First-principles data

GGA-PBEsol run on O₃Sr₂Zn (P3̄m1) finished: density = 5.632 g/cm³, mean distance to the nearest neighbour = 2.387 Å, lattice constant a = 3.459 Å, lattice constant c = 8.213 Å, mean distance from the Sr site to its 6 nearest neighbours = 2.500 Å